a calculation of the electrons' pair interaction (RPA screening on LDA's bands) gives La2 Mo1 N3 (#71) a screened Coulomb interaction parameter μ of 0.31.